tin tungsten oxide (SnWO4) (Pnma, No. 62) by r2SCAN → stabilization energy due to electron self-trapping 0.90 eV, separation between the self-trapped electron level and the bottom of the conduction band 2.30 eV, self-trapping energy E_ST of an electron polaron on a metal or metalloid atom 0.90 eV
Sn3Ge(PO4)4 (P2_1, No. 4) by r2SCAN → stabilization energy due to electron self-trapping 1.37 eV, separation between the self-trapped electron level and the bottom of the conduction band 3.13 eV, depth of the small electron polaron state localised on tin 3.13 eV
barium lead titanium oxide (Ba2PbTiO6) (Cm, No. 8) by r2SCAN (remark: no self-trapped carrier was found) → stabilization energy due to electron self-trapping 0.00 eV
BaSi4O9 (C2/m, No. 12) by r2SCAN → stabilization energy due to electron self-trapping 0.08 eV, separation between the self-trapped electron level and the bottom of the conduction band 3.34 eV
TiO2(B) by r2SCAN → stabilization energy due to electron self-trapping 0.12 eV, separation between the self-trapped electron level and the bottom of the conduction band 0.62 eV, depth of the small electron polaron state localised on titanium 0.62 eV
SnPO4 (P2_1/c, No. 14) by r2SCAN → stabilization energy due to electron self-trapping 1.33 eV, separation between the self-trapped electron level and the bottom of the conduction band 3.15 eV, depth of the small electron polaron state localised on tin 3.15 eV
silver copper gallium oxide (AgCu2Ga3O6) (C2/m, No. 12) by r2SCAN (remark: no self-trapped carrier was found) → stabilization energy due to electron self-trapping 0.00 eV
TaSb3O10 (P1, No. 1) by r2SCAN (remark: no self-trapped carrier was found) → stabilization energy due to electron self-trapping 0.00 eV